DFT results

DFT-HSE06 gives an interstitial yttrium atom in Si-I (charge 0, spin 3/2, about Td symmetry, nucleus: Si with 4 Si at 2.33 to 2.35 Å, 4.56 Å from the atom with the most spin, mean of 12 alike) (remark: the ground state is unsure; probably depends on the cell's size; the isotropic part lacks core polarization) an isotropic HFCC of ²⁹Si of -7.80 MHz and an axial component b of the ²⁹Si hyperfine tensor (A∥ = a + 2b) of 0.05 MHz.

DFT-HSE06 predicts that an interstitial nitrogen atom in 4H-SiC (4H polytype, charge 0, spin 1/2, about Cs symmetry, nucleus: Si with 4 C at 1.87 to 1.89 Å, 3.09 Å from the atom with the most spin) (remark: the isotropic part lacks core polarization) has an isotropic HFCC of ²⁹Si of -8.57 MHz and an axial component b of the ²⁹Si hyperfine tensor (A∥ = a + 2b) of -0.69 MHz.